We ran r2SCAN + SOC on electrons in CaAu2SnSe4 in I222 and found that its maximum S²σ/τ at room temperature is 6.7 ×10¹⁰ W/(m K² s), its maximum S²σ/τ at 600 K is 15 ×10¹⁰ W/(m K² s) and its maximum S²σ/τ at 900 K is 21 ×10¹⁰ W/(m K² s). We ran r2SCAN + SOC on holes in CaGa2Se2S2 in Cccm and found that its maximum S²σ/τ at room temperature is 9.3 ×10¹⁰ W/(m K² s), its maximum S²σ/τ at 600 K is 23 ×10¹⁰ W/(m K² s) and its maximum S²σ/τ at 900 K is 35 ×10¹⁰ W/(m K² s).